Simulation summary

The Zr_Bi defect in BiSbTe3 (P2/m) (an ordered alloy) was studied in r²SCAN+rVV10, where its d_NN(Zr–Te) at q = +1 equals 2.94 angstrom and its off-center distance of the Zr dopant, charge state +1 equals 0.19 angstrom. The Zr_Sb defect in rhombohedral antimony telluride (R-3m) was studied in DD-RSH-CAM, where its d_NN(Zr–Te) at q = +1 equals 2.91 angstrom and its off-center distance of the Zr dopant, charge state +1 equals 0.20 angstrom.